Calculations on a slab model of the (100) surface of Pd7Cu5 (film thickness ca. 7 Å, Miller–Bravais indices {10-10} in the hexagonal parent, Zn substitution at the outermost Cu positions) with r2SCAN yield a mean density of states in a window of roughly ±0.2 eV centred on E_F of 0.970 states/eV per atom.

Calculations on Zr substituting for Ca in CaLa5 in P4/mmm (1 in 4) with PBEsol yield a ΔE_sub of 0.8 eV.

With r2SCAN, we obtain for neutral Va_Fe in rhombohedral Fe3Ni in R-3m (32-atom simulation cell) an average outward movement of the atoms coordinating the defect site of -0.076 Å and a maximum atomic displacement in the host lattice of 0.098 Å.

With LDA, we obtain for orthorhombic Ga2Al3As4Sb in Imm2 an effective mass of electrons of 0.06 m_0.

Calculations on trigonal LaHfSbO6 in P312 with HSEsol yield a calculated min. direct gap of 5.148 eV.

Calculations on Ga substituting for Mg (site 3 of 3) in Mg3Cd2Zn3S8 in Pm (1 in 6) with LDA (remark: doubtful: it includes the strain energy of another functional's geometry) yield a ΔE_sub of 2.7 eV.

Calculations on a (100) slab of tetragonal HfNbAg in P4/nmm (8.5 Å thick film) with r2SCAN+SOC yield a WF of 3.7 eV.

With TM, we obtain for Si substituting for Se (site 2 of 2) in NbSe2 in P63/mmc (1 in 32) (remark: doubtful: it includes the strain energy of another functional's geometry) a ΔE_sub of 2.7 eV.